Calculations on Al$_{2}$VO$_{4}$ (Pmmn) with r²SCAN+U yield a shear modulus of 111 GPa and a Young's modulus of 285 GPa.
With r2SCAN meta-GGA, we obtain for KSr$_{3}$AlTiRu$_{2}$O$_{12}$ (Fd-3m) a largest atomic moment of 1.44 μB, a magnetisation of 0.00 T and a lead of parallel spins over the best other order of -102 meV per magnetic atom.